thermal ALD of ScSi on Sc/Si-terminated ScSi(010) (axes c < a < b) from Sc(Me-amd)3, then SiH3Cl, doses: 10 Pa for 2 s then 100 Pa for 10 s, with 5 s purges, Me-amd: N,N'-dimethylacetamidinate by a mean-field microkinetic model on optB88-vdW//rev-vdW-DF2 (worse than guessing on published processes) (remark: this model missed its lab check; the model has no silicide that is richer in Si; the model has no sink for the precursor's carbon, so any that stays limits growth; no growth of ScSi, with solid C favoured; that may be false, as this functional puts deposition too far uphill) => net Sc growth per cycle (200 °C) 0.00 atoms/nm²